DFT results

According to DFT-HSE06, a tellurium–fluorine defect pair (Te<sub>Si</sub>–F<sub>i</sub>) in silicon (Si) has a net magnetic moment of the defect with charge +1 of 0 μB and a net magnetic moment of the defect with charge 0 of 1 μB.
According to DFT-HSE06, As on N's site next to a vacancy of N in wurtzite GaN (P63mc) has a net magnetic moment of the defect with charge +3 of 0 μB, a net magnetic moment of the defect with charge +1 of 0 μB, a net magnetic moment of the defect with charge 0 of 1 μB and a net magnetic moment of the defect with charge -1 of 0 μB.
At the DFT-HSE06 level, Ge on Al's site next to Ti on Al's site in wurtzite AlN (P63mc) shows a net magnetic moment of the defect with charge +2 of 0 μB, a net magnetic moment of the defect with charge +1 of 1 μB, a net magnetic moment of the defect with charge -1 of 1 μB and a net magnetic moment of the defect with charge -2 of 0 μB.
According to DFT-HSE06, a hafnium–hafnium defect pair (Hf<sub>Al</sub>–Hf<sub>Al</sub>) in sapphire (alumina) (remark: some electrons of Hf_Al–Hf_Al(-3) may be the host's own) has a net magnetic moment of the defect with charge -3 of 1 μB.
At the DFT-HSE06 level, a magnesium–fluorine defect pair (Mg<sub>Zn</sub>–F<sub>i</sub>) in IGZO (InGaZnO<sub>4</sub>) (P2/m) (an ordered alloy) (remark: Mg_Zn–F_i(+1) can rearrange into a lower defect; Mg_Zn–F_i can rearrange into a lower defect; the host may rearrange around Mg_Zn–F_i(+1); another spin is within 0.1 eV) shows a net magnetic moment of the defect with charge +1 of 2 μB.
According to DFT-HSE06, a silicon–titanium defect pair (Si<sub>Hf</sub>–Ti<sub>Hf</sub>) in monoclinic hafnium oxide (P2<sub>1</sub>/c) (remark: the host may rearrange around Si_Hf–Ti_Hf(+2)) has a net magnetic moment of the defect with charge +2 of 2 μB.
At the DFT-HSE06 level, La on Zr's site next to Si on Zr's site in monoclinic ZrO2 (P21/c) (remark: the host may rearrange around La_Zr–Si_Zr(+2)) shows a net magnetic moment of the defect with charge +2 of 3 μB.
According to DFT-HSE06, F on O's site next to Mg on Si's site in α-quartz SiO2 (P3221) (remark: the host may rearrange around F_O–Mg_Si(+2)) has a net magnetic moment of the defect with charge +2 of 1 μB.
At the DFT-HSE06 level, Ti on Ga's site in beta-Ga2O3 (C2/m) shows a net magnetic moment of the defect with charge +1 of 0 μB and a net magnetic moment of the defect with charge 0 of 1 μB.
According to DFT-HSE06, an arsenic–gallium defect pair (As<sub>Si</sub>–Ga<sub>Si</sub>) in 4H-silicon carbide has a net magnetic moment of the defect with charge 0 of 0 μB.
At the DFT-HSE06 level, a carbon–oxygen defect pair (C<sub>P</sub>–O<sub>P</sub>) in indium phosphide (InP) shows a net magnetic moment of the defect with charge 0 of 0 μB.
According to DFT-HSE06, a lanthanum–strontium defect pair (La<sub>Hf</sub>–Sr<sub>Hf</sub>) in HZO (HfZrO<sub>4</sub>) (Pc) (an ordered alloy) (remark: the host may rearrange around La_Hf–Sr_Hf(-1)) has a net magnetic moment of the defect with charge -1 of 0 μB.